Computed values

crystal  functional  remark  density [g/cm³]
Fe-B-Si amorphous alloy (11.2 at.% B and 8.6 at.% Si, balance Fe)  DFT-r2SCAN  a learned potential made the glass  7.17
a-In-Si-Ga-W-O (cation ratio In:Si:Ga:W = 61:21:11:7)  r²SCAN+rVV10  a learned potential made the glass  5.95